Simulation summary

At the r²SCAN+rVV10 level, one H2 molecule on free-standing graphene with a divacancy whose 4 rim atoms are replaced by O (in the van der Waals well) shows a H-H bond length in the molecule of 0.745 Å, a maximum displacement of the membrane atoms of 0.01 Å and a net spin moment of 0.00 μ_B.